Calculated properties

Within DFT (PBEsol), ordered Sc0.75Al0.25N (P4/mmm, tetragonal) is found to have a calculated density of 4.271 g/cm³, a ⟨d_NN⟩ of 2.120 angstrom, a lattice parameter a of 3.116 angstrom, a unit-cell parameter c of 8.727 angstrom and a mean bond length between the Al site and its 6 nearest neighbours of 2.160 angstrom.
Experimentally, GeS (amorphous) has a density of 3.31 g/cm³. GeS (germanium monosulfide) (F-43m, cubic) was studied in rev-vdW-DF2, where its calculated density equals 3.121 g/cm³, its ⟨d_NN⟩ equals 2.625 angstrom, its lattice parameter a equals 6.062 angstrom and its smallest separation between any germanium atom and another atom equals 2.625 angstrom.